Computed values

Calculations on HfP₂O₇ [P-1, no. 2] with HSE yield a calculated electronic band gap of 7.3 eV.
Calculations on NaLaAl₄Si₄ [P-3m1, no. 164] with GGA-PBEsol yield a net magnetic moment μ of 0.0 μB per atom.
With r²SCAN, we obtain for WRuB₆ [Imm2, no. 44] an average volume per atom of 8 Å³/atom.
With r²SCAN, we obtain for eta-carbide-type Ti₄Cu₂O (remark: the magnetic order is undecided) a maximum on-site magnetic moment of 0.38 Bohr magnetons, a magnetization of 0.28 T, a magnitude of the spin polarization at the Fermi level of 23 % and a FM stabilisation energy against the most favourable competing order of 3 meV per magnetic atom.
Calculations on Ti₃Po₂O₁₀ [P-4m2, no. 115] with HSE yield an electronic contribution to the dielectric constant of 7.23, a min ω_opt(Γ) of -297 cm^-1 and a maximum zone-center phonon frequency with LO-TO splitting of 790 cm^-1.
With r²SCAN, we obtain for MgAu2Ga [P63/mmc] a net magnetic moment μ of 0.0 μB per atom.
Calculations on YIrGe [Pnma, no. 62] with r²SCAN yield an average volume per atom of 19 Å³/atom.
Calculations on CdScTe [P4/nmm, no. 129] with r²SCAN+rVV10 yield a plasma frequency ωp along a of 4.48 eV, an intraband plasma frequency for b-axis polarisation of 4.48 eV, a c-axis plasma energy ħω_p of 3.81 eV and a free-carrier plasma frequency along the direction where it is highest of 4.48 eV.
With r²SCAN, we obtain for BeSiO3 [Aem2] a theoretical density of 2.70 g/cm³, an energy relative to competing phases of 26 meV per atom and an E_coh of 6.39 eV atom⁻¹.
With HSE, we obtain for MgNiO₂ [R-3m, no. 166] (temperature: 300) (remark: without scattering by spins) a largest eigenvalue of the κl tensor at room temperature (HSE06 + BTE) of 25.56 W/(m K), an average lattice thermal conductivity without isotope scattering at room temperature from the Boltzmann transport equation using HSE06 of 25.29 W/(m K), a κ_lat (a axis, 300 K, HSE06 BTE) of 25.56 W/(m K), a κ_lat along the b axis at room temperature from the phonon Boltzmann equation in HSE06 of 25.56 W/(m K) and a lattice thermal conductivity along the c axis at room temperature (BTE, HSE06) of 20.82 W/(m K).
Experimentally, BP (F-43m) has a density of 2.89 g/cm³ and a cohesive energy of 984 kJ/mol (heats of formation). With r²SCAN, we obtain for wurtzite BP a theoretical density of 2.98 g/cm³, an energy relative to competing phases of 14 meV per atom and an E_coh of 5.25 eV atom⁻¹.
With Boltzmann equation in r²SCAN, we obtain for Be₁₂Sn₂O₁₅ [P3m1, no. 156] (temperature: 300) a directionally averaged lattice contribution to the thermal conductivity at room temperature (DFT, r2SCAN) of 16.54 W/(m K), a mean phonon Γ/ω (r2SCAN, 300 K) of 0.6 % and a fractional contribution of intermode tunnelling to κph at room temperature from the phonon Boltzmann equation in r2SCAN of 4.19 %.